First-principles data

We ran ωB97M-V//ωB97X-D3(BJ) on the formation of the AsBr2⁺/H⁻ ion pair in electron collisions with free AsHBr2 molecules (remark: not checked against measurements) and found that its thermodynamic threshold (T = 0 K) is 10.38 eV.

We ran r²SCAN-D4//ωB97X-D3(BJ) on the gas-phase dissociative electron attachment e⁻ + ZnCl2(NMe3) → ZnCl(NMe3) + Cl⁻ (remark: not checked against measurements) and found that its thermodynamic threshold (T = 0 K) is 1.06 eV.

We ran CCSD(T)//ωB97X-D3(BJ) on the gas-phase dissociative ionization e⁻ + ZrCpMe → ZrMe⁺ + Cp + 2 e⁻ (remark: not checked against measurements) and found that its thermodynamic threshold (T = 0 K) is 10.89 eV.

We ran B2GP-PLYP-D3(BJ)//ωB97X-D3(BJ) on the gas-phase ion-pair formation e⁻ + PbOF2 → PbF2⁺ + O⁻ + e⁻ (remark: not checked against measurements) and found that its thermodynamic threshold (T = 0 K) is 10.58 eV.

When the gas-phase dissociative electron attachment e⁻ + GeMe3I → GeMe3 + I⁻ is calculated with B2GP-PLYP-D3(BJ)//ωB97X-D3(BJ) (remark: not checked against measurements), the thermodynamic threshold (T = 0 K) is 0.31 eV.

We ran B2GP-PLYP-D3(BJ)//ωB97X-D3(BJ) on the gas-phase dissociative ionization e⁻ + IrCp2 → IrCp⁺ + Cp + 2 e⁻ (remark: not checked against measurements) and found that its thermodynamic threshold (T = 0 K) is 11.23 eV.

When the gas-phase electron-impact dissociative ionization e + InClBr2 → InBr2⁺ + Cl + 2e is calculated with r²SCAN-D4//ωB97X-D3(BJ) (remark: not checked against measurements), the thermodynamic threshold (T = 0 K) is 11.50 eV.

When the H-loss channel forming ZnF⁻ in DEA to gaseous ZnHF is calculated with B2GP-PLYP-D3(BJ)//ωB97X-D3(BJ) (remark: not checked against measurements), the thermodynamic threshold (T = 0 K) is 1.45 eV.